Calculated properties

[PBE] ZnPb2S2Se (space group Cm) (remark: doubtful: the cell's symmetry or starting geometry may have kept it from a lower structure): harmonic mean of the directional hole effective masses = 0.440 m0
[LDA] Sn2CaBaO6 (space group P4/mmm) (remark: doubtful): harmonic mean of the directional hole effective masses = 1.675 m0